Crystal; Symmetry; Method; Resistivity times mean free path along worst axis [×10⁻¹⁶ Ω m²]
Sr2Cu4Ga3Al; P-4m2; r²SCAN; 24.6